Simulation summary

atomic hydrogen adsorbed on the Mo(321) surface with 2.4 preadsorbed acetylacetonate ligands per nm², 1.67 nm² cell, acac: acetylacetonate / rev-vdW-DF2 / adsorbate net charge from Bader charge analysis: -0.44 e / Δφ on adsorption: 0.03 eV / highest-frequency harmonic mode of the adsorbate: 1382 cm^-1
H adatom on the Ni-terminated (100) facet of δ-Ni2Si, with lattice parameters b < a < c and 13.4 Si atoms per nm² preadsorbed, supercell area of 1.05 nm² / rev-vdW-DF2 (remark: the surface itself rearranges) / adsorbate net charge from Bader charge analysis: -0.63 e / Δφ on adsorption: -0.18 eV / highest-frequency harmonic mode of the adsorbate: 2054 cm^-1